Computed values

formula & space group & case & theory & shortest interatomic distance to Ni at the core in charge state -1 [Å] & Löwdin atomic charge of Ni at the dislocation core (defect charge state -1) [e] & Hirshfeld magnetic moment of Ni at the dislocation core in charge state -1 [Bohr magnetons] & distance of the lowest-energy site from the dislocation core centre, charge state -1 [Å] & percentage excess in Voronoi volume, in the pristine core, at its preferred site in charge state -1 [%] \\
\hline
gallium arsenide GaAs & F-43m & substitutional Ni on the Ga site at the Ga core of the undissociated 60° dislocation, Burgers vector 1/2⟨110⟩, line along ⟨110⟩, glide plane (111), core structure: glide set, with a 5/7 ring and a single period, one defect per 16.0 Å of line & r2SCAN & 2.34 & 0.79 & 1.20 & 3.3 & -1.1 \\